Computed values

compound; space group; system; theory; remark; compression modulus [GPa]
Ga2In2As3Sb; P3m1, trigonal; -; PET-OMat-S (machine-learned potential); -; 48
Hg3ZnSe3Te; Pmm2; -; MACE-MPA-0 (machine-learned potential); -; 41
AgTmSe2; R-3m, rhombohedral; -; SevenNet-l3i5 (machine-learned potential); doubtful: it relaxed to a cell whose proportions differ from the given one's by over 8%; 57
AlPGeS; P3m1, trigonal; -; rev-vdW-DF2; -; 36
Ni2Ir4GaAl; P4/mmm; -; r²SCAN+rVV10; doubtful; 268
Mo3Ru2Cu3; R32, rhombohedral; -; MACE-MPA-0 (machine-learned potential); -; 240
BeZnO2; I-42d; -; GGA-PBEsol; -; 177
Rh4AuMg3; I4/mmm, tetragonal; -; PET-MAD-S 1.6 (machine-learned potential); -; 146
Heusler HfNi2Sn; -; -; GGA-PBEsol; -; 171
CsScZnF6; P312, trigonal; -; SevenNet-0 (machine-learned potential); -; 28
SbBS; R-3m, rhombohedral; with the lattice vectors of SbBSe; rVV10; -; 26
Ca2CoAu3; C2/m, monoclinic; -; PET-OMat-S (machine-learned potential); -; 73